First-principles data

crystal & theory & remark & result \\
\hline
AlSr on amorphous HfO2 & r²SCAN with HSE06 band edges & a learned potential made the glass; doubtful & hole barrier 4.569 eV \\
GeTe(11-20) (R3m) grown on BaGeF6(01-12) (R-3m) & r²SCAN+rVV10 & - & work of separation 0.26 J/m²; shortest distance across 2.33 Å; interface dipole -0.01 eV \\
ZrO2/crystalline NbTaC2 interface, with 4.5 interfacial O atoms per nm² & DFT (r2SCAN) & a learned potential made the glass; this method failed its lab check & effective work function 3.780 eV \\
Fd-3m C(100) on C2/m As2Te3(001) & r²SCAN+rVV10 & - & shortest distance across 1.85 Å \\
Ni(111) on Y2Si2O7(110) (thortveitite structure) & r²SCAN+rVV10 with HSE06 band edges & - & electron barrier 2.63 eV \\
ScSi in contact with GaN(000-1) & DFT (r2SCAN) & - & interface energy -0.51 J/m² \\
SiO2(amorphous)/HfO2(largely crystalline) with a layer of 75% Pa–25% In mixed oxide & r²SCAN with HSE06's opening & a learned potential made the glass & calculated slab gap 4.053 eV \\
junction between β-Ga1.25Al0.75O3 and β-Ga2O3 grown on β-Al0.75In0.25GaO3(010) & a dielectric-dependent hybrid + spin-orbit coupling & this method failed a lab check: barrier for holes & hole barrier from the first layer into the second 0.017 eV \\
I-42d MgGeAs2(001) on R3c Ag3AsS3(11-20) & r²SCAN+rVV10 with HSE06 band edges & - & valence offset (film less substrate) -0.01 eV; conduction offset (film less substrate) -0.27 eV \\
In0.75Ga0.25P/Cd0.0625Mg0.9375Se on GaAs0.625Sb0.375(110) & HSE06 + spin-orbit coupling & - & hole barrier from the first layer into the second 1.261 eV; calculated first layer's gap 1.439 eV; calculated second layer's gap 3.325 eV \\
Ta5Si3 in contact with AlSb(110) & DFT (r2SCAN) & - & interface energy 1.42 J/m² \\
KSmS2(10-14) (R-3m)/In4Te3(010) (Pnnm) interface & r²SCAN+rVV10 with HSE06 band edges & 4f levels left out & valence offset (film less substrate) -1.94 eV; conduction offset (film less substrate) 0.68 eV \\
Pm-3m LaPd3(110) on Pnma SrY2O4(001) & r²SCAN+rVV10 & this method failed a lab check: work of separation & work of separation 1.40 J/m² \\
NiAs2 in contact with AlSb(001) & DFT (r2SCAN) & - & interface energy 0.78 J/m² \\
SrVO3 on GaSb(001) & r²SCAN with HSE06 band edges & this method failed its lab check & electron barrier 0.46 eV; hole barrier 0.07 eV \\
Ge/Si0.34375Ge0.59375Sn0.0625 on Ge(001) & HSE06 + spin-orbit coupling & - & electron barrier from the first layer into the second -0.076 eV; hole barrier from the first layer into the second 0.180 eV; calculated first layer's gap 0.716 eV; calculated second layer's gap 0.819 eV \\